## YVCoAg in Amm2
PBE results
mean atomic volume: 19 Å^3/atom